Simulation summary

According to r²SCAN, Ti3Cu4 in I4/mmm has an unscreened free-carrier plasma energy ħω_p of 3.29 eV, a smallest eigenvalue of the unscreened plasma frequency tensor of 1.83 eV, a lowest bulk plasmon energy of 14.67 eV, a total solar absorptance of an opaque surface of 45 %, a luminous transmittance T_lum for a 10 nm thin film of 19 % and a width of the hyperbolic region of 0.00 eV.